r²SCAN+rVV10 run on MnYKS3 (space group Cmcm, no. 63) finished: ΔE_f = -1.80 eV atom⁻¹
r2SCAN run on TiNbIr2 (space group P4/mmm) finished: ΔE_f = -0.80 eV atom⁻¹